Calculated properties

[r2SCAN+rVV10] C2H2AgClN2S2(001) slab (space group P2_12_12_1), terminated by H over N: specific surface energy = 0.16 J/m2
[r2SCAN meta-GGA] ruthenium(VI) oxide (RuO3) (space group P6_322), (10-12)-oriented surface, terminated by 2 O over Ru, 2 O and Ru: specific surface energy = 0.62 J/m2
[r2SCAN meta-GGA] L10 NiPt (space group P4/mmm), (100) surface, ending in half a plane of Ni over Pt: specific surface energy = 2.23 J/m2
[r2SCAN meta-GGA] Co5Ni4(301) slab (space group I4/mmm), terminated by Co5Ni4 over Co5Ni4: specific surface energy = 2.27 J/m2
[r2SCAN+U] BaCaFe4O8 (space group P-31m), (0001) surface, ending in half a plane of Ca over 3 O: specific surface energy = 0.99 J/m2
[r2SCAN meta-GGA] CaPt3Ga2(10-10) slab (space group P6/mmm), terminated by half a layer of CaPt over Ga: specific surface energy = 1.59 J/m2
[r2SCAN meta-GGA] TlIn3S5(010) slab (space group C2/m), terminated by TlIn3S5 over TlIn3S5: specific surface energy = 0.45 J/m2
[r2SCAN meta-GGA] YFe2Si2 (space group I4/mmm), (103) surface, ending in Fe over Si: specific surface energy = 1.62 J/m2
[r2SCAN meta-GGA] Ba9Ge4O(110) slab (space group I4/m), terminated by Ba over Ge: specific surface energy = 0.51 J/m2
[r2SCAN meta-GGA] indium mononitride (InN) (space group F-43m), (100)-oriented surface, terminated by half a layer of In over N: specific surface energy = 2.35 J/m2
[r2SCAN meta-GGA] Nb9VO25 (space group I-4), (120) surface, ending in O over O, O and O: specific surface energy = 1.11 J/m2
[r2SCAN meta-GGA] YbPdAl(100) slab (space group Pnma), terminated by Yb over Al: specific surface energy = 1.29 J/m2
[r2SCAN meta-GGA] CuTi(PO4)2 (space group P21/m), (011) surface, ending in half a plane of O over Cu, half a plane of O and P: specific surface energy = 0.63 J/m2
[r2SCAN meta-GGA] cubic BaZrO3 (space group Pm-3m), (210) surface, ending in half a plane of BaO over ZrO2: specific surface energy = 1.45 J/m2
[r2SCAN+rVV10] diindium selenide (In2Se) (space group Pnnm), (010)-oriented surface, terminated by In over Se: specific surface energy = 0.39 J/m2
[r2SCAN+U] BaNd2CoO5 (space group Immm), (100) surface, ending in BaNd2CoO5 over BaNd2CoO5: specific surface energy = 1.28 J/m2
[r2SCAN meta-GGA] Au2Ga2Sn(0001) slab (space group P6_3/mmc), terminated by Ga over Au: specific surface energy = 0.82 J/m2
[r2SCAN+rVV10] diantimony triselenide (Sb2Se3) (space group P2_1/c), (010)-oriented surface, terminated by Se over Se and 2 Sb: specific surface energy = 0.20 J/m2
[r2SCAN+U] NaDyNiWO6(100) slab (space group P2_1), terminated by O over O, O and Dy: specific surface energy = 1.27 J/m2
[r2SCAN+rVV10] Ba2SrSb2(100) slab (space group P2_1/c), terminated by Ba over Sb: specific surface energy = 0.59 J/m2
[r2SCAN+rVV10] TiTe4(110) slab (space group P4/mcc), terminated by Te over Te and Ti: specific surface energy = 0.30 J/m2
[r2SCAN meta-GGA] Ti2Pd3(100) slab (space group Cmcm), terminated by Pd over Ti: specific surface energy = 1.97 J/m2
[r2SCAN meta-GGA] CrNb3S6(10-10) slab (space group P6_322), terminated by half a layer of Nb2S4 over CrNb2S4: specific surface energy = 1.53 J/m2
[r2SCAN meta-GGA] PuMoB4(010) slab (space group Pbam), terminated by 2 B over Pu: specific surface energy = 2.54 J/m2
[r2SCAN+U] 2H-silver cobaltite(10-10) slab, terminated by AgO2 over 2 Co: specific surface energy = 1.33 J/m2
[r2SCAN meta-GGA] BaSr(O2)2 (space group C2/m), (100) surface, ending in 2 O over BaSr: specific surface energy = 0.33 J/m2
[r2SCAN meta-GGA] Sr5Al9 (space group R-3m), (01-12) surface, ending in Sr over Al and Sr: specific surface energy = 0.79 J/m2
[r2SCAN meta-GGA] GaRuSbO6(110) slab (space group P4_2nm), terminated by O (out of 3 O) over 2 O (out of 3 O) and Ga2Ru2Sb2O6: specific surface energy = 1.53 J/m2
[r2SCAN+U] wolframite-type nickel(II) molybdate(010) slab, terminated by 2 O over Ni: specific surface energy = 0.72 J/m2
[r2SCAN meta-GGA] S-phase MgCuAl2(010) slab, terminated by Mg over 2 Al: specific surface energy = 1.15 J/m2
[r2SCAN+rVV10] tin ditelluride (SnTe2) (space group Pbca), (100)-oriented surface, terminated by Te over Sn: specific surface energy = 0.20 J/m2
[r2SCAN meta-GGA] Sc4Ir2Cu(01-12) slab (space group R-3m), terminated by half a layer of Cu over 2 Sc: specific surface energy = 1.36 J/m2